amorphous InGaZnO4, reaction Ga-O + H2O → Ga-OH + H-O of one molecule with one Ga-O bond, at one 1.84 Å bond picked as typical, with the attacked Ga bonded to 4 O, and the leaving O to 2 Ga and 1 Zn at angles of 118° and 122° to the bond, with the molecule beside it, before it reacts | r2SCAN+rVV10 (remark: a learned potential made the glass; other bonds change too) | internuclear distance r between the attacked gallium and the leaving oxygen: 1.86 angstrom | Ga···O separation of the attacked centre and the guest molecule's O: 2.75 angstrom | distance of the transferred hydrogen atom from the molecule's oxygen atom: 1.00 angstrom | O···H distance (leaving atom to transferred atom): 1.76 angstrom